RbY2SbS5 (P21/c); r²SCAN; density 3.73 g/cm³; energy above competing phases 17 meV/atom; cohesive energy 4.63 eV/atom
Li12Sr4La (P-6m2); r²SCAN; density 1.82 g/cm³; energy above competing phases 67 meV/atom; cohesive energy 1.71 eV/atom; states at Fermi level 0.74 per eV per atom
Sr3Co2IrO9 (P-3m1); r2SCAN+U; density 6.70 g/cm³
ScMnH4 (P4/mmm), no spin; r²SCAN; density 4.22 g/cm³; cohesive energy 3.02 eV/atom; states at Fermi level 0.29 per eV per atom
AlCrTaO6 (P42nm); r2SCAN+U; density 6.56 g/cm³
K2Zr(BO3)2 (R-3m); r2SCAN+rVV10; density 3.44 g/cm³; energy above competing phases -35 meV/atom; cohesive energy 6.30 eV/atom
NiAs-type barium monoxide; r²SCAN; density 6.20 g/cm³; energy above competing phases 15 meV/atom; cohesive energy 5.18 eV/atom; vs measured: BaO (Fm-3m): cohesive energy = 5.09 eV per atom; BaO (halite, Fm-3m): density = 6.09 g/cm³ (calculated from molar volume)
Ca2FeP2 (Ibam); r²SCAN; density 3.06 g/cm³; energy above competing phases 17 meV/atom; cohesive energy 4.16 eV/atom
Sr14(O2)15 (P-1); r²SCAN; density 4.39 g/cm³; energy above competing phases 28 meV/atom; cohesive energy 4.48 eV/atom
Sc4BCl5 (C2/m); PBEsol; density 3.09 g/cm³; states at Fermi level 0.40 per eV per atom
W2Cr7Os3C8 (P-6m2); r²SCAN; density 11.93 g/cm³; energy above competing phases 121 meV/atom; cohesive energy 6.20 eV/atom; states at Fermi level 0.37 per eV per atom
Ni2OF3 (Amm2); r2SCAN+U; density 4.79 g/cm³
Li3Zn2ScS5 (P3m1); r²SCAN; density 3.04 g/cm³; cohesive energy 3.80 eV/atom
Mn2NiZnC (P4/mmm); r²SCAN; density 6.85 g/cm³; energy above competing phases 76 meV/atom; cohesive energy 4.13 eV/atom; states at Fermi level 0.45 per eV per atom
CaAgF4 (I4/mcm); r²SCAN; density 4.53 g/cm³; energy above competing phases -12 meV/atom; cohesive energy 4.21 eV/atom
ScMn6Ga2Ge4 (P6/mmm); PBE; density 7.27 g/cm³; cohesive energy 3.94 eV/atom; states at Fermi level 0.80 per eV per atom
WIrAl2 (P4/nmm); r²SCAN; density 12.30 g/cm³; energy above competing phases 136 meV/atom; cohesive energy 6.09 eV/atom; states at Fermi level 0.12 per eV per atom
Ba2(BO3)(NO3) (Pmm2); r²SCAN; density 4.95 g/cm³; energy above competing phases 101 meV/atom; cohesive energy 5.31 eV/atom
Na3LiBi2 (P321); r²SCAN; density 5.00 g/cm³; cohesive energy 2.05 eV/atom; states at Fermi level 0.18 per eV per atom
Na2IrH7 (Cmcm); r²SCAN; density 3.91 g/cm³; energy above competing phases -54 meV/atom; cohesive energy 2.93 eV/atom
ZnB2O4 (Pc); r²SCAN; density 4.28 g/cm³; cohesive energy 5.91 eV/atom; vs measured: ZnB2O4 (phase not stated): density = 4.2 g/cm³ (single crystal)
LiBeBN2 (I-4m2); r²SCAN; density 1.93 g/cm³; cohesive energy 5.18 eV/atom
TmOI (thulium oxide iodide) (P4/nmm); vdW-DF-cx; density 7.71 g/cm³; energy above competing phases -132 meV/atom
LuBi2O4Br (P4/mmm); PBE; density 8.66 g/cm³; energy above competing phases -30 meV/atom; cohesive energy 4.83 eV/atom
CsMn4Cl9 (I41/a); r2SCAN+U+rVV10; density 3.23 g/cm³; energy above competing phases 0 meV/atom; vs measured: density = 3.22 g/cm³ (X-ray density)
Ac2MnPdO6 (P21/c); r2SCAN+U; density 9.01 g/cm³
CrMnB2 (Pmc21); PBE; density 6.37 g/cm³; energy above competing phases 34 meV/atom; cohesive energy 5.61 eV/atom; states at Fermi level 0.63 per eV per atom
FePdOCl3 (Pmn21); r2SCAN+U+rVV10; density 4.02 g/cm³; energy above competing phases 21 meV/atom
Rb2AgCeF6 (P21/c); r2SCAN+U; density 4.51 g/cm³; energy above competing phases 127 meV/atom
FeNbO4 (iron orthoniobate) (C2/m); r2SCAN+U+rVV10; density 4.63 g/cm³; energy above competing phases 22 meV/atom
Al2CrS4 (P42/mcm); r2SCAN+rVV10; density 2.54 g/cm³; energy above competing phases 73 meV/atom; cohesive energy 4.45 eV/atom; vs measured: Al2CrS4 (spinel, Fd-3m): density = 3.19 g/cm³ (X-ray density)
K2Ra2V3F12 (I4/mmm); r2SCAN+rVV10; density 5.35 g/cm³; energy above competing phases -9 meV/atom; cohesive energy 5.06 eV/atom